Formula, Symmetry, Functional, r2SCAN high-frequency relative permittivity
Te17Se12, "P1, #1", DFT-r2SCAN, 13.34